At the DFT (r2SCAN) level, Ba6RhIn2 [P2_1/c] shows a log-log slope of magnetic moment versus volume of 0.85 and a bulk modulus (K) of 13.9 GPa. According to DFT (r2SCAN), Ag3SnF8 [C222] has a log-log slope of magnetic moment versus volume of 0.00 and a bulk modulus (K) of 21.9 GPa. According to DFT (r2SCAN), MnCoAl5 [P4/mmm] has a log-log slope of magnetic moment versus volume of 0.70 and a bulk modulus (K) of 110 GPa. According to DFT (r2SCAN), Heusler Ni2FeGa has a log-log slope of magnetic moment versus volume of 0.65 and a bulk modulus (K) of 185 GPa.